When an As vacancy with added S near the interface of Al2O3 on cation-terminated In0.5Ga0.5As(001) (depth 2.0 Å in In0.5Ga0.5As from interface 1, upper cation-terminated In0.5Ga0.5As(001)/Al2O3 interface) is calculated with DFT-HSE06 (remark: one site in one model; shallow levels aren't counted), the charge state stable throughout the band gap of In0.5Ga0.5As is 1 e.